Calculated properties

Task: estimate the DFT-r2SCAN result for missing O atom near the interface of amorphous ZrO₂ with amorphous SiO₂ (5.6 Å into the amorphous SiO2 from interface 2, at a site bonded to 2 Si) (remark: one site in one model; a metastable level in HSE06; includes a wider rearrangement of the stack; not converged with the cell's size; the same calculation in HSE06 missed its lab check).
Answer: transition level above valence band of amorphous ZrO2 (+2/+1) 2.20 eV